La2AgN [Cmcm] by r2SCAN meta-GGA => heat of formation -0.9 eV atom⁻¹